The reaction Ru(EtCp)2 → C14H17Ru* + H* (by C-H scission; Ru(EtCp)2 = bis(ethylcyclopentadienyl)ruthenium) at a full inhibitor layer of hexanethiol (bound by HexSH → C6H13S* + ½ H2; 5.7 per nm²), less one molecule per cell, on bare Ru(0001) (1.57 nm² cell) was studied in r²SCAN+rVV10, where its reacting C···H separation at the transition state equals 1.55 Å, its reacting H···Ru separation at the transition state equals 2.13 Å and its reacting C···Ru separation at the transition state equals 2.33 Å.